Calculated properties

Within DFT-HSE06, interstitial hydrogen in amorphous indium gallium oxide (In:Ga = 1:5) (mean over 14 sites with 1 Ga around the site, Fermi level at the conduction band minimum, against ½H2) (remark: a learned potential made the glass; not checked against measurements) is found to have a DFE in charge state -1 (hydride only in charge state -1) of 0.83 eV.
chlorine incorporated in place of oxygen in an amorphous oxide of In, Ga and Zn in the atomic ratio 1:3:2 (O site, d(O–Ga) = 1.82, 1.88 Å and d(O–Zn) = 1.94 Å in the pristine structure, E_F = E_CBM, chemical potentials from ½Cl2 and ½O2) was studied in HISS (remark: a learned potential made the glass; not checked against measurements; one site in one model), where its E_form, charge state +1 equals 2.79 eV.
Within RPBE//rev-vdW-DF2, cyclo[CCHCHCHCH] adsorbed on N-terminated ε-TaN(10-11) (remark: the same calculation in rev-vdW-DF2 missed its lab check) is found to have a reaction energy of formation from gaseous CH4 and gaseous H2 of 5.55 eV.
interstitial H near the amorphous-SiO2-on-amorphous-InGaZnO4 interface (model 2) (d = 0.9 Å from interface 2 into a-SiO2, bonding: 1 O (q = +1), 1 Zn (q = -1), E_F = VBM of a-InGaZnO4, reference: molecular H2) was studied in DFT-r2SCAN (remark: one site in one model; its depth differs with its charge; not checked against measurements), where its E_form(q = +1) equals -2.05 eV.
OSiO adsorbed on Ru(10-15) was studied in rev-vdW-DF2 (remark: this method missed its lab check), where its E_form (ref. H2O(g), SiH4(g), H2(g)) equals -3.34 eV.
AlCpCl adsorbed on Al-terminated Al3Ti(110) was studied in optB88-vdW//rev-vdW-DF2 (remark: the same calculation in rev-vdW-DF2 missed its lab check), where its ΔE_f [Al(s), CH4(g), HCl(g), H2(g) reference] equals 2.94 eV.
CHCHCHCHCC on the (111) surface of molybdenum was studied in optB88-vdW//rev-vdW-DF2 (remark: the same calculation in rev-vdW-DF2 missed its lab check), where its reaction energy of formation from gaseous CH4 and gaseous H2 equals 4.91 eV.
Rh(CH3C(CH2)CH3)(CO)2 on the mixed Al/Rh termination of RhAl(110) was studied in optB88-vdW//rev-vdW-DF2 (remark: the same calculation in rev-vdW-DF2 missed its lab check), where its ΔE_f [Rh(s), CH4(g), H2O(g), H2(g) reference] equals 4.21 eV.